When intermetallic PdAu (R-3m, rhombohedral) (+1% biaxial strain in the (0001) plane) is calculated with PW91, the DOS within ~0.2 eV of EF is 0.632 states/eV per atom and the ⟨vF⟩ is 5.116 10⁵ m/s.

We ran PBE on intermetallic LiPdGa6 (P4/mmm, tetragonal) (remark: doubtful) and found that its DOS within ~0.2 eV of EF is 0.304 states/eV per atom.